* bare 4H-SiC(11-20), etch step Cl2(g) → 2 Cl (each on 1 Si) (Cl2 breaking its Cl-Cl bond), 1.07 nm² cell: RPBE//r2SCAN+rVV10 (remark: not checked against measurements; the path was followed in a higher electronic state) ΔE from the separated reactants to the product -3.16 eV